Simulation summary

HSE06 on r2SCAN geometries run on a-InZnO (In:Zn = 1:3), O atom (bonded to 1 In and 3 Zn; 2.76 Å from the defect) at interstitial H (charge -1; as H on metal; nearest metals Zn at 1.6 Å, Zn at 1.8 Å, In at 2.2 Å, Zn at 2.6 Å and Zn at 3.4 Å) (remark: such values missed their lab check; a learned potential made the glass; usually not the lowest form at this charge; includes a lasting rearrangement of the glass) finished: ¹⁷O quadrupole coupling C_Q (eQV_zz/h) = 1.42 MHz
r2SCAN ΔSCF run on rock-salt MgO, substitutional nitrogen on the oxygen site (NO), charge -1, atom: O with 6 Mg at 2.06 to 2.14 Å, 3.0 Å from the defect (remark: such values missed their lab check) finished: O 1s core-level shift (CLS) referenced to the ideal bulk crystal = -0.54 eV, initial-state term of ΔEB(O 1s) (defective minus perfect crystal) = -0.52 eV, core-hole screening component of the oxygen 1s XPS chemical shift vs. the defect-free crystal = -0.02 eV
PBE0-D3(BJ)//ωB97X-D3(BJ) run on gas-phase dissociation SiMeI3 → SiI3 + CH3 (remark: not checked against measurements) finished: bond dissociation energy at 0 K = 3.48 eV
HSE06-D3//r2SCAN+rVV10 run on ZrCl4 on hydroxylated β-Ga2O3(010) (5.8 terminal and 5.8 bridging OH per nm²), non-dissociative adsorption, θ = 0.73 nm⁻² (remark: not checked against measurements; partly dissociated, with a bond stretched by over 18%; at best metastable, as a reacted form is lower in r2SCAN+rVV10) finished: Ead (negative values indicate attraction to the surface) = -2.50 eV